With HISS, we obtain for rhenium incorporated on the hafnium sublattice in monoclinic hafnia (net spin 2 μB at charge +1 and 3 μB at charge 0) (remark: a lower electronic state was found; the host also self-traps holes; such barriers missed their lab check, and real ones can be far lower) a non-radiative hole-capture barrier by Marcus theory, starting from charge state 0 of 0.41 eV.
Calculations on Au on Si's site next to interstitial F in diamond cubic Si in Fd-3m (net spin 0 μB at charge +2 and 1 μB at charge +1) with DD-r²SCAN (remark: it has rearranged away from the named sites; such barriers missed their lab check, and real ones can be far lower) yield a Marcus barrier height for electron trapping at the defect with charge +2 of 2.35 eV, a classical h⁺ capture barrier (CCD curve crossing, q_initial = +1) of 0.00 eV and a non-radiative hole-capture barrier by Marcus theory, starting from charge state +1 of 0.00 eV.
Calculations on arsenic incorporated on the silicon sublattice in beta-silicon nitride in No. 176 (net spin 0 μB at charge -1 and 1 μB at charge -2) with r2SCAN meta-GGA (remark: it has rearranged away from the named sites; one charge is never the lowest (negative U); the carrier changes its orbital on the way; such barriers missed their lab check, and real ones can be far lower) yield a Marcus barrier height for electron trapping at the defect with charge -1 of 0.11 eV, a classical h⁺ capture barrier (CCD curve crossing, q_initial = -2) of 2.33 eV and a non-radiative hole-capture barrier by Marcus theory, starting from charge state -2 of 1.30 eV.